First-principles data

crystal & space group & system & functional & result \\
\hline
Re$_3$S$_4$Cl & P-1 & +3% biaxial strain in (001), no Poisson relaxation & PBE+D3(BJ) & average nearest-neighbour interatomic distance 2.389 Å; minimum first-shell distance around Re 2.330 Å; maximum first-shell Re–neighbour separation r$_{max}$ 2.645 Å \\
RhCo$_4$ & R-3m & +1.5% [0001] uniaxial strain, lateral dimensions fixed & DFT-PBEsol & average nearest-neighbour interatomic distance 2.466 Å; minimum first-shell distance around Co 2.450 Å; maximum first-shell Co–neighbour separation r$_{max}$ 2.611 Å \\
Na$_3$ScF$_2$Cl$_4$ & I4/mmm & in the unit cell of Na$_3$ScF$_2$Br$_4$ & DFT (r2SCAN) & average nearest-neighbour interatomic distance 2.420 Å; mean distance d$_{avg}$ of the 3 nearest atoms from the Cl site 2.782 Å \\
In$_2$Ga$_2$SSe$_3$ & P3m1 & +2.4% biaxial strain in (0001), no Poisson relaxation & PBE+D3(BJ) & average nearest-neighbour interatomic distance 2.559 Å; minimum first-shell distance around S 2.454 Å; maximum first-shell S–neighbour separation r$_{max}$ 2.454 Å \\
NbVN$_2$ & Pmm2 & -1.5% [100] uniaxial strain, lateral dimensions fixed & DFT-PBEsol & average nearest-neighbour interatomic distance 2.092 Å; minimum first-shell distance around Nb 2.132 Å; maximum first-shell Nb–neighbour separation r$_{max}$ 2.236 Å \\
Li$_2$BiNbS$_6$ & R-3 & in the unit cell of Li$_2$TaNbS$_6$ & DFT-PBEsol & average nearest-neighbour interatomic distance 2.377 Å; mean distance d$_{avg}$ of the 6 nearest atoms from the Bi site 2.651 Å \\
thallium chloride & Pm-3m & in the unit cell of TlBr & DFT-PBEsol & average nearest-neighbour interatomic distance 3.385 Å; mean distance d$_{avg}$ of the 8 nearest atoms from the Cl site 3.385 Å \\
InGa$_3$Te$_2$Se$_2$ & P3m1 & +2% biaxial strain in (0001), no Poisson relaxation & PBE+D3(BJ) & average nearest-neighbour interatomic distance 2.598 Å; minimum first-shell distance around Ga 2.459 Å; maximum first-shell Ga–neighbour separation r$_{max}$ 2.685 Å \\